First-principles data

| Compound | Symmetry | Case | observed | Functional | Remark | Result |
|---|---|---|---|---|---|---|
| PdAs2 | Pa-3 | (001) surface, 12.0 Å film | - | optB88-vdW | - | electronic density of states near the Fermi level (within about 0.2 eV) 0.315 states/eV per atom |
| FeB-type titanium monoboride | - | (001) surface, film thickness 4.5 Å | - | DFT-PBE | - | electronic density of states near the Fermi level (within about 0.2 eV) 1.020 states/eV per atom |
| C49 titanium disilicide | - | (001) surface, film thickness 8.9 Å | - | SCAN | doubtful | electronic density of states near the Fermi level (within about 0.2 eV) 0.317 states/eV per atom |
| eta-AuSn4 | Ccce | (001) surface, 13.0 Å film | - | DFT-PBE | - | electronic density of states near the Fermi level (within about 0.2 eV) 0.549 states/eV per atom |
| ε-Ag3Sn | Pmmn | (100) surface, 4.8 Å film | - | PBE+D3 | doubtful: the k-mesh, or the interpolation on it, may be too coarse | electronic density of states near the Fermi level (within about 0.2 eV) 0.472 states/eV per atom |
| MgNi2P | Pnma | (100) surface, film thickness 9.6 Å | - | DFT-PBE | - | electronic density of states near the Fermi level (within about 0.2 eV) 0.409 states/eV per atom |
| YTaC2 | R-3m | (11-20) surface, 4.9 Å film | - | DFT-PBE | - | electronic density of states near the Fermi level (within about 0.2 eV) 0.497 states/eV per atom |
| tetragonal CsO2 | I4/mmm | (100) surface, 8.9 Å film | - | DFT-r2SCAN | - | electronic density of states near the Fermi level (within about 0.2 eV) 2.166 states/eV per atom |
| PdAu | - | (110) surface slab, slab thickness ca. 10 Å, Miller indices {100} in the underlying cubic lattice, Ag substitution at the outermost Au positions | - | DFT (LDA) | doubtful | electronic density of states near the Fermi level (within about 0.2 eV) 0.797 states/eV per atom |
| PdSe (palladium monoselenide) | P6_3/mmc | (11-20) surface, film thickness 3.8 Å | - | DFT-PBE | - | electronic density of states near the Fermi level (within about 0.2 eV) 0.991 states/eV per atom |
| WMoN2 | Imm2 | - | - | r2SCAN+rVV10 | - | electronic density of states near the Fermi level (within about 0.2 eV) 0.515 states/eV per atom; ⟨vF⟩ 5.965 10⁵ m/s |
| NbWMo | Fmm2 | (010) surface, film thickness 11.3 Å | - | DFT-PBEsol | - | electronic density of states near the Fermi level (within about 0.2 eV) 0.714 states/eV per atom |
| TaS2 (tantalum disulphide) | R-3m | - | - | vdW-DF2 | - | electronic density of states near the Fermi level (within about 0.2 eV) 0.655 states/eV per atom; ⟨vF⟩ 4.254 10⁵ m/s |
| MoNbAs2 | P-3m1 | (10-10) surface, 8.6 Å film | - | DFT-PBE | - | electronic density of states near the Fermi level (within about 0.2 eV) 0.803 states/eV per atom |
| TaWN2 | P3m1 | (11-20) surface, film thickness 4.5 Å | - | DFT-PBEsol | - | electronic density of states near the Fermi level (within about 0.2 eV) 0.352 states/eV per atom |
| NbW3S8 | Cm | sheet, 2 layers | - | r2SCAN+D3(BJ) | - | electronic density of states near the Fermi level (within about 0.2 eV) 0.291 states/eV per atom |
| NiO (nickelous oxide) | Fm-3m | (001) surface, film thickness 12.6 Å | - | DFT-PBE | not the ground state | electronic density of states near the Fermi level (within about 0.2 eV) 0.756 states/eV per atom; DOS spin polarization near EF -8.78 %; maximum local spin moment 1.373 μB |
| MoAs (molybdenum monoarsenide) | P6_3/mmc | (11-20) surface, film thickness 5.0 Å | - | DFT-PBEsol | - | electronic density of states near the Fermi level (within about 0.2 eV) 0.960 states/eV per atom |
| Ti2GeSi3 | C2 | - | - | DFT-PBEsol | - | electronic density of states near the Fermi level (within about 0.2 eV) 0.359 states/eV per atom |
| RhPt | P4/mmm | - | - | revPBE | - | electronic density of states near the Fermi level (within about 0.2 eV) 1.745 states/eV per atom |
| W | - | (001) film, about 8 Å thick, with In for the outermost W | - | DFT-PBEsol | - | electronic density of states near the Fermi level (within about 0.2 eV) 0.585 states/eV per atom |
| rock-salt TiN | Fm-3m | - | - | DFT-PBEsol | - | electronic density of states near the Fermi level (within about 0.2 eV) 0.404 states/eV per atom; ⟨vF⟩ 7.331 10⁵ m/s |
| HfTiN2 | P4/nmm | (100) surface, film thickness 6.3 Å | - | DFT-PBE | - | electronic density of states near the Fermi level (within about 0.2 eV) 0.554 states/eV per atom |
| NiFe | Cccm | - | Fe0.5Ni0.5 (alloy, Fm-3m): ordered moment = 2.6 μB (for Fe, neutron diffraction and magnetometry) | RPBE | - | electronic density of states near the Fermi level (within about 0.2 eV) 0.940 states/eV per atom; DOS spin polarization near EF -66.40 %; maximum local spin moment 2.664 μB |
| TaW | Cmmm | (010) surface, film thickness 11.5 Å | - | DFT-PBE | - | electronic density of states near the Fermi level (within about 0.2 eV) 0.809 states/eV per atom |
| NbAl3 | - | (100) film, about 8 Å thick, with Ni for the outermost Al | - | DFT (LDA) | - | electronic density of states near the Fermi level (within about 0.2 eV) 1.050 states/eV per atom |
| Co (cobalt metal) | - | (111) surface slab, approximately 8 Å thick, with Rh on the outermost Co sites | - | DFT-PBE | - | electronic density of states near the Fermi level (within about 0.2 eV) 1.454 states/eV per atom; DOS spin polarization near EF -36.89 %; maximum local spin moment 1.877 μB |
| PtNiGe | Pmmn | - | - | DFT-PBE | - | electronic density of states near the Fermi level (within about 0.2 eV) 0.505 states/eV per atom |
| monoclinic technetium(IV) oxide | - | (010) surface, film thickness 4.8 Å | - | revPBE | - | electronic density of states near the Fermi level (within about 0.2 eV) 0.501 states/eV per atom |
| IrPtCoAl3 | P4mm | (110) surface, film thickness 6.1 Å | - | DFT-PBEsol | - | electronic density of states near the Fermi level (within about 0.2 eV) 0.732 states/eV per atom |
| Ni (nickel) | - | (111) surface, film thickness 12.2 Å | - | DFT-PBE | - | electronic density of states near the Fermi level (within about 0.2 eV) 1.802 states/eV per atom; DOS spin polarization near EF -80.89 %; maximum local spin moment 0.673 μB |
| anti-CdI2-type dititanium monoxide | - | (11-20) surface, film thickness 7.4 Å | - | DFT-PBEsol | - | electronic density of states near the Fermi level (within about 0.2 eV) 0.867 states/eV per atom |